According to DFT (PBEsol), wurtzite-stannite Li2CdGeS4 has a reciprocal of the direction-averaged inverse hole effective mass of 0.783 m0 and a frequency of the highest optical mode at Γ in the computed cell of 412.4 cm⁻¹.
According to DFT (r2SCAN), monoclinic Li3PSeS3 (space group #8) has a frequency of the highest optical mode at Γ in the computed cell of 533.4 cm⁻¹ and a mixing energy relative to Li3PS4 and Li3PSe4 in the I-42m structure of 2.675 meV/atom.
According to HSE06+D3(BJ), rhombohedral MgCd2Zn3O6 (space group #146) has a calculated VBM–CBM gap of 2.2 eV.
At the DFT (PBE) level, a neutral Si monovacancy (next to 2 Si and 2 Sn) in tetragonal ordered Sn0.25Si0.75 (space group #115) (32-atom cell) shows an avg. 1NN radial relaxation around the defect (+ outward, − inward) of -0.182 Å and a displacement d_max of the most displaced host atom of 0.452 Å.
At the HSEsol level, a free-standing 2D crystal of CdCl2-type CdBr2 (3 layers) shows an electron affinity of 4.0 eV.
According to DFT (PBE), trigonal Ti2NbAl3 (space group #164) has a near-Fermi-level density of states (DOS, window half-width ≈ 0.2 eV) of 0.639 states/eV per atom.
According to DFT (PBEsol), a neutral Ge-on-C antisite defect (site 3 of 4) in monoclinic Sn2Si3C4Ge (space group #8) (30-atom cell, from the pure elements) has a defect formation enthalpy ΔH_f of 0.0 eV.
According to DFT-LDA, Cd3Hg3S2Se4 (space group P3m1) has a heat of formation of -0.4 eV per atom.
According to DFT (r2SCAN), the (001) surface plane of erlichmanite (OsS2) (5.6 Å film) has a γ_surf of 1.5 J m⁻².
According to HSE06@PBE, a (100)-oriented monoclinic ordered Ge0.8Si0.2 surface (space group #12) (5.7 Å film, hydrogen-capped) has an electron affinity of 3.0 eV.
At the DFT (PBE) level, Ca2WN2 (space group C2/m) shows a mean atomic volume of 17 Å^3/atom.
According to DFT (PBE), Hg substituting for Al in 2H-CuAlO2 (space group P63/mmc) (1 in 8) has a lattice parameter a of 2.971 Å, a length of lattice vector c of 11.43 Å, a doped-site bond distance d_avg, averaged over the 6 nearest neighbours of 2.210 Å and a relative change in mean atomic volume of 6.464 %.
According to hybrid DFT (HSE06), a sheet of SnGeS2TeSe (remark: doubtful: this k-mesh is coarse for a metal) has a workfunction of 5.3 eV.
According to DFT (PBE), a (10-10) film of SnCu (about 7 Å thick, with Bi for the outermost Sn) has a workfunction of 4.3 eV.
According to DFT (PBEsol), Sr incorporated on the K sublattice in rhombohedral K2CdSe2O6 (space group #166) (12.5% Sr) has a lattice parameter a of 5.672 Å, a length of lattice vector c of 19.26 Å, a doped-site bond distance d_avg, averaged over the 9 nearest neighbours of 2.822 Å and a relative change in mean atomic volume of 0.737 %.
According to AM05, a (010)-oriented slab of Y3Sc2InN6 (about 7 Å thick ({110} on the underlying tetragonal axes), with Al for the outermost Y) has an electron affinity of 4.4 eV.